## pristine Rh(111), Cl atom (bonded to Mo) of intact adsorbed MoO2Cl2, adsorbate coverage of 1.01 per nm²
r²SCAN ΔSCF on r²SCAN+rVV10 geometries results
remark: not checked against measurements; at best metastable, as a reacted form is lower
initial-state term of ΔEB(Cl 2p3/2) relative to Cl attached to Mo in MoO₂Cl₂ gas, after adding the work function Φ of the adsorbate-free surface: -1.42 eV

## bare, unpassivated (110) RuAl, Cl atom (bonded to W) of intact adsorbed WOCl4, adsorbate coverage of 1.00 per nm²
r²SCAN ΔSCF on r²SCAN+rVV10 geometries results
remark: not checked against measurements; at best metastable, as a reacted form is lower
initial-state term of ΔEB(Cl 2p3/2) relative to Cl attached to W in WOCl₄ gas, after adding the work function Φ of the adsorbate-free surface: -1.36 eV

## clean C54 TiSi₂(001) surface, Cl atom (bonded to Si; one of 2 alike) of intact adsorbed SiCl4, adsorbate coverage of 0.64 per nm²
r²SCAN ΔSCF on r²SCAN+rVV10 geometries results
remark: not checked against measurements; the thin slab distorts; the surface is metastable, as it has a lower form; at best metastable, as a reacted form is lower
initial-state term of ΔEB(Cl 2p3/2) relative to Cl attached to Si in SiCl₄ gas, after adding the work function Φ of the adsorbate-free surface: 0.62 eV

## hydroxyl-covered monoclinic HfO₂(1̄11) with OH densities of 2.3 nm⁻² (terminal) and 2.3 nm⁻² (bridging), Cl atom (bonded to Cl; accepting an H bond from O) of intact adsorbed Cl2, adsorbate coverage of 0.76 per nm²
r²SCAN ΔSCF on r²SCAN+rVV10 geometries results
remark: not checked against measurements
initial-state part of the Cl 2p3/2 XPS chemical shift relative to chlorine bonded to one neighboring chlorine in Cl₂ vapor: -0.96 eV

## bare Si(100) p(2×2) surface with tilted dimers, Cl atom (in Cl2MoO; bonded to Mo; Cl-Mo 2.32 Å) of reacted MoOCl4 (split into Cl2MoO (on Si) and 2 × Cl (on Si)), adsorbate coverage of 0.85 per nm²
r²SCAN ΔSCF on r²SCAN+rVV10 geometries results
remark: not checked against measurements; other products may be lower
initial-state term of ΔEB(Cl 2p3/2) relative to Cl attached to Mo in MoOCl₄ gas: 0.39 eV

## pristine Ru(0001), Cl atom (in ClGe; bonded to Ge) of reacted GeCl4 (split into ClGe (on Ru) and 3 × Cl (on Ru)), adsorbate coverage of 0.99 per nm²
r²SCAN ΔSCF on r²SCAN+rVV10 geometries results
remark: not checked against measurements; other products may be lower
initial-state term of ΔEB(Cl 2p3/2) relative to Cl attached to Ge in GeCl₄ gas, after adding the work function Φ of the adsorbate-free surface: -0.68 eV

## hydroxylated monoclinic ZrO₂ (1̄11) facet with 4.5 μ-OH groups per nm², Cl atom (in ClF; bonded to F, and to 2 O of the surface) of reacted ClF3 (split into ClF (on O) and 2 × F (on Zr)), adsorbate coverage of 0.75 per nm²
r²SCAN ΔSCF on r²SCAN+rVV10 geometries results
remark: not checked against measurements; other products may be lower
initial-state contribution to the Cl 2p3/2 core-level shift relative to Cl bonded to 3 F in gas-phase ClF₃: -2.14 eV

## pristine W(110), Cl atom (in AlCl; bonded to Al) of reacted AlCl3 (split into AlCl (on W) and 2 × Cl (on W)), adsorbate coverage of 0.88 per nm²
r²SCAN ΔSCF on r²SCAN+rVV10 geometries results
remark: not checked against measurements; other products may be lower
initial-state term of ΔEB(Cl 2p3/2) relative to Cl attached to Al in AlCl₃ gas, after adding the work function Φ of the adsorbate-free surface: -0.64 eV